Calculated properties

When atomic F adsorbed on Ir(111), with a quarter layer of O in fcc hollows (2×2) (adsorbate surface density 0.98 × 10¹⁸ m⁻²) is calculated with vdW-DF2, the shortest F(adsorbate)-Ir(surface) bond length is 2.00 angstrom.